atomic Al adsorbed on Al/Co-terminated CoAl(110) precovered with 5.5 P per nm², slab area 0.91 × 10⁻¹⁴ cm² per cell by rev-vdW-DF2 → net charge of the adsorbed species by Bader analysis 1.40 e, work function shift upon adsorption -0.42 eV, ω_max of the adsorbate (harmonic) 288 cm^-1
c-[C(CHCH2)CCHCHCH] adsorbed on NiAl(100) with Al termination by rev-vdW-DF2 → net charge of the adsorbed species by Bader analysis -2.86 e, Δφ on adsorption at 1.0 nm² per adsorbate -0.18 eV, ω_max of the adsorbate (harmonic) 3113 cm^-1
NH3 adsorbed on Ru(0001) precovered with 11.8 F per nm², 1.02 nm² cell by rev-vdW-DF2 → net charge of the adsorbed species by Bader analysis 0.31 e, work function shift upon adsorption -0.41 eV, ω_max of the adsorbate (harmonic) 3395 cm^-1
HCHO adsorbed on Mo(110) with a precoverage of 4.5 N(CH3)2 nm⁻², slab area 1.12 × 10⁻¹⁴ cm² per cell by rev-vdW-DF2 (remark: the layer rearranges into a higher form than its reference, and a lower one may exist) → net charge of the adsorbed species by Bader analysis -0.94 e, work function shift upon adsorption -0.02 eV, ω_max of the adsorbate (harmonic) 3020 cm^-1
Co(PF3)4 on Co/Si-terminated CoSi2(110) by rev-vdW-DF2 (remark: some starts fell apart, so it may be short-lived) → net charge of the adsorbed species by Bader analysis -0.57 e, Δφ on adsorption at 1.62 nm² per adsorbate 0.57 eV, ω_max of the adsorbate (harmonic) 857 cm^-1
Al(CH3)3 adsorbed on Al-terminated θ-CuAl2(001) precovered with 1.1 iPr-amd per nm², 1.83 nm² cell, iPr-amd: N,N'-diisopropylacetamidinate by rev-vdW-DF2 → net charge of the adsorbed species by Bader analysis -0.32 e, work function shift upon adsorption 0.11 eV, ω_max of the adsorbate (harmonic) 3018 cm^-1
NH/Ir(100) adsorption system by rev-vdW-DF2 → net charge of the adsorbed species by Bader analysis -0.57 e, Δφ on adsorption at 1.19 nm² per adsorbate -0.31 eV, ω_max of the adsorbate (harmonic) 3354 cm^-1
SiCl4 adsorbed on Si-terminated IrSi(011) (axes b < a < c) precovered with 19.1 Ir per nm², 1.57 nm² cell by rev-vdW-DF2 (remark: the surface itself rearranges) → net charge of the adsorbed species by Bader analysis 0.07 e, work function shift upon adsorption -0.58 eV, ω_max of the adsorbate (harmonic) 604 cm^-1
RhCl(CO)2 adsorbed on Rh(211) with a precoverage of 7.5 CH3 nm⁻², slab area 1.07 × 10⁻¹⁴ cm² per cell by rev-vdW-DF2 (remark: the layer rearranges into a higher form than its reference, and a lower one may exist) → net charge of the adsorbed species by Bader analysis -0.63 e, work function shift upon adsorption 0.51 eV, ω_max of the adsorbate (harmonic) 1813 cm^-1
SiMe4 adsorbed on bare hexagonal La2O3(0001), not dissociated, surface concentration 0.83E14 cm-2 by r2SCAN+rVV10 → net charge of the adsorbed species by Bader partitioning -0.01 e, vacuum-level change caused by the adsorbate -0.19 eV
CH2C adsorbate on Al/Cu-terminated η2-CuAl(001) slab (axes b < c < a) by rev-vdW-DF2 → net charge of the adsorbed species by Bader analysis -1.34 e, Δφ on adsorption at 1.23 nm² per adsorbate 0.16 eV, ω_max of the adsorbate (harmonic) 3015 cm^-1
MoI/Mo3Si(110) (Si-terminated, Si precoverage 11.8 nm⁻²), slab area 1.35 × 10⁻¹⁴ cm² per cell by rev-vdW-DF2 (remark: the surface itself rearranges) → net charge of the adsorbed species by Bader analysis 0.01 e, work function shift upon adsorption 0.30 eV, ω_max of the adsorbate (harmonic) 216 cm^-1